First-principles data

At the HSE06 hybrid DFT level, CaZnPb in P63mc (at 0.5 GPa) shows an electronic density of states near the Fermi level (within about 0.2 eV) of 0.084 states/eV per atom.

At the rVV10 level, VPt2S5Se in P3m1 shows an electronic density of states near the Fermi level (within about 0.2 eV) of 0.277 states/eV per atom, a spin polarisation of the electronic states near the Fermi level of 73.84 %, a shear modulus (VRH average) of 26.16 GPa, an isotropic Young's modulus in the Voigt–Reuss–Hill (VRH) scheme of 66.22 GPa, an elastic modulus C11 of 148.0 GPa and an elastic modulus C12 of 54.42 GPa.